DFT results

Be12V intermetallic [I4/mmm, no. 139], biaxially strained by -1% in the (001) plane | DFT (PBEsol) | (001) out-of-plane strain 0.344 %
Ba3ZrHf2O9 [P4/mmm], +0.5% biaxial strain in the (001) plane | DFT (PBEsol) | (001) out-of-plane strain -0.241 %